Calculated properties

hybrid DFT (HSE06) run on Rb2SrZn2Se4 (space group C2/m) finished: calculated band gap = 2.6 eV
hybrid DFT (HSE06) run on Tl2CdBr3F (space group Immm) finished: calculated band gap = 3.3 eV
DFT (r2SCAN) run on La2Co2Zn (space group C2/c) finished: calculated band gap = 0.0 eV
hybrid DFT (HSE06) run on C8H8Cl4N4Zn (space group No. 63) finished: calculated band gap = 4.0 eV
DFT (r2SCAN) run on ZrMn6Ga6 (space group No. 44) finished: calculated band gap = 0.0 eV
r²SCAN+rVV10 run on Y2Br3 (yttrium sesquibromide) (space group No. 12) finished: calculated band gap = 0.8 eV
hybrid DFT (HSE06) run on LiCe(BH4)3Cl (space group No. 217) finished: calculated band gap = 4.6 eV
hybrid DFT (HSE06) run on NdBr3 (space group Cmcm) (remark: 4f levels left out) finished: calculated band gap = 3.6 eV
hybrid DFT (HSE06) run on BaAgSbSe3 (space group No. 11) finished: calculated band gap = 1.3 eV
hybrid DFT (HSE06) run on MnOSe (space group No. 62) finished: calculated band gap = 0.5 eV
r²SCAN+rVV10 run on Rb2NaRhBr6 (space group No. 164) finished: calculated band gap = 1.7 eV
hybrid DFT (HSE06) run on Nd3GaO6 (space group No. 36) (remark: 4f levels left out) finished: calculated band gap = 5.3 eV
r²SCAN+rVV10 run on Y6Ge2SiTe3 (space group No. 12) finished: calculated band gap = 0.0 eV
hybrid DFT (HSE06) run on Bi3SbS6 (space group Cmc21) finished: calculated band gap = 1.7 eV
r²SCAN+rVV10 run on C14H8ClCuN5O4 (space group No. 9) finished: calculated band gap = 1.9 eV
DFT (r2SCAN) run on Y3GeOS (space group No. 11) finished: calculated band gap = 0.0 eV
GW (G0W0@r²SCAN) run on MgAl2(AsO4)2(OH)2·8H2O (space group No. 2) finished: calculated band gap = 8.0 eV
DFT (r2SCAN) run on Pt5Ga (space group No. 12) finished: calculated band gap = 0.0 eV
DFT (r2SCAN) run on LaRhP2 (space group No. 166) finished: calculated band gap = 0.0 eV
r²SCAN+rVV10 run on Ge2BrF4 (space group No. 5) finished: calculated band gap = 3.8 eV
hybrid DFT (HSE06) run on Ta2VO6 (space group No. 12) finished: calculated band gap = 2.5 eV
hybrid DFT (HSE06) run on In2O(TeO3)2 (space group C2/c) finished: calculated band gap = 4.0 eV
hybrid DFT (HSE06) run on BaScHO2 (space group P3221) finished: calculated band gap = 5.2 eV
hybrid DFT (HSE06) run on Fr2CeAgBr6 (space group No. 225) finished: calculated band gap = 4.6 eV